Computed values

cleavage of iodine from surface-bound AlHI₂, with AlHI and I both staying adsorbed, on Al₃Ta(110) terminated by aluminum was studied in optB88-vdW//rev-vdW-DF2 (remark: the same calculation in rev-vdW-DF2 missed its lab check), where its E_TS − E_IS, with the adsorbed reactant as initial state equals 0.52 eV and its E_TS relative to the gas-phase reactant equals -1.96 eV. IrO(acac)* → IrO* + acac* on Ir(111) (acac: acetylacetonate) was studied in RPBE//rev-vdW-DF2 (remark: DFT didn't follow the whole path; the saddle is mainly another motion than the bond's breaking), where its E_TS − E_IS, with the adsorbed reactant as initial state equals 0.91 eV. the reaction of adsorbed Mo(NH)F₆ to form adsorbed Mo(HF)NF₅ at the molybdenum/nitrogen-terminated (001) face of beta-phase Mo₂N was studied in rev-vdW-DF2 (remark: this method missed its lab check; a reactant or product has no intact minimum; further bonds break past the saddle), where its E_TS − E_IS, with the adsorbed reactant as initial state equals 0.81 eV. the surface reaction SiH₃N(CH₃)₂_ads → SiH₂N(CH₃)₂_ads + H_ads on single-crystal Mo(321) was studied in RPBE//rev-vdW-DF2 (remark: it probably has a faster way to split), where its E_TS − E_IS, with the adsorbed reactant as initial state equals 0.03 eV and its E_TS relative to the gas-phase reactant equals -1.68 eV. the reaction Ti(NH2)Cl* → TiCl* + NH2* on N/Ti-terminated TiN(100) was studied in rev-vdW-DF2 (remark: this method missed its lab check), where its E_TS − E_IS, with the adsorbed reactant as initial state equals 2.07 eV. Within RPBE//rev-vdW-DF2, the reaction SiO* → O* + Si* on Ru/Si-terminated CsCl-type RuSi(110) (remark: a pose that displaces a surface atom is lower) is found to have an E_TS − E_IS, with the adsorbed reactant as initial state of 1.20 eV. MoO₂Br₂(ads) → MoO₂Br(ads) + Br(ads) on Si-terminated tetragonal MoSi₂(112) was studied in r²SCAN+rVV10//rev-vdW-DF2 (remark: the same calculation in rev-vdW-DF2 missed its lab check; the top lies below the separated reactants or products), where its E_TS − E_IS, with the adsorbed reactant as initial state equals -0.08 eV and its E_TS relative to the gas-phase reactant equals -3.42 eV. Within rev-vdW-DF2, cleavage of iodine from surface-bound AlFI₃, with AlFI₂ and I both staying adsorbed, on Al₃Ti(110) terminated by aluminum (remark: this method missed its lab check) is found to have an E_TS − E_IS, with the adsorbed reactant as initial state of 0.54 eV.